Computed values

## YAlGeO₅ [Pbam], (121) surface plane
DFT (r2SCAN) results
surface energy per unit area: 1.56 J m⁻²

## Ca₂Ga₂SeS₄ [P3̄m1]
r2SCAN+rVV10 results
BTE-calculated LTC along the a axis at room temperature using r2SCAN: 10.64 W/(m K)
κph(300 K) parallel to b from the Peierls–Boltzmann equation at the r²SCAN level: 10.64 W/(m K)
κL along c at room temperature (r2SCAN-BTE): 1.65 W/(m K)
phonon mean free path at 50% cumulative lattice thermal conductivity at room temperature (BTE, r2SCAN): 41.9 nm
lattice contribution to the thermal conductivity at room temperature (directional average, single isotope per element, r2SCAN + BTE): 7.78 W/(m K)
Γ_4ph/Γ_total of heat-carrying phonons at room temperature (r2SCAN, BTE): 6.8 %